Computed values

Formula, Symmetry, System, Method, Remark, Result, experiment
Ta3VO10, No. 38, -, r²SCAN, -, ΔE_f -2.82 eV/atom, -
hcp rhodium, No. 194, uniaxial [0001] strain of +1%, PBE, -, length of lattice vector a 2.716 Å; unit cell dimension c 4.429 Å; crystal density 12.08 g/cc; avg. NN distance r_NN 2.713 Å; minimum first-shell distance around Rh 2.713 Å; distance from Rh to its farthest first-shell neighbor 2.716 Å, unstrained Rh (Fm-3m): density 12.41 g/cm³ (wrought metal)
Li2TaNbO6, R-3, at 12 GPa, PBE, -, length of lattice vector a 5.070 Å; unit cell dimension c 13.61 Å; crystal density 6.310 g/cc; avg. NN distance r_NN 1.921 Å; minimum first-shell distance around Li 1.908 Å; distance from Li to its farthest first-shell neighbor 1.908 Å, -
ScGaP2O8, No. 81, -, PBEsol, -, effective mass of electrons 0.71 m_e, -
ordered Ga0.5Al0.5N, No. 8, "56% unlike-species pairs, Cm ordering", r²SCAN, doubtful: it includes the strain energy of another functional's geometry, ΔE_f -1.11 eV/atom, -
ordered AlSe0.5S0.5, -, "two-dimensional structure, biaxial strain ε_∥ = -1.5%", PBEsol, doubtful, VBM depth below vacuum 6.09 eV, -
InSbTe3, -, two-dimensional structure, GLLB-SC, -, theoretical smallest direct gap 1.343 eV, -
RbMnNiF6, No. 74, -, PBE+U, -, largest local magnetic moment (spin contribution) 3.840 μB, -